InGaZnO₄ in the amorphous state, O atom (bonded to 2 Ga and 2 Zn at 1.87 to 2.06 Å), defect-free, quenched sample 8 by LAK on r2SCAN geometries (remark: such values missed their lab check; a learned potential made the glass; the sign means little, as η is near 1) -> ¹⁷O quadrupolar coupling constant C_Q -2.50 MHz